crystal  space group  system  method  result
Sc2In2S  R-3m, rhombohedral  -  vdW-DF2  DOS within ~0.2 eV of EF 0.767 states/eV per atom
ordered Sn0.125Si0.375Ge0.5  P3m1, trigonal  at 1 gigapascals  optB88-vdW  DOS within ~0.2 eV of EF 0.111 states/eV per atom
SrAu2Si2  I4/mmm  on the lattice of SrCu2Si2  HSE12s  DOS within ~0.2 eV of EF 0.219 states/eV per atom
Mo2Zn  P-3m1, trigonal  at the lattice parameters of Mo2Al  MS2  DOS within ~0.2 eV of EF 0.354 states/eV per atom; Fermi velocity averaged over the Fermi surface 5.909 10⁵ m/s